Calculated properties

anatase (TiO2), Cl in an interstitial position | r²SCAN with HSE06 band edges (remark: further charges may be stable) | PL FWHM (300 K, hole capture, initial charge -1): 0.64 eV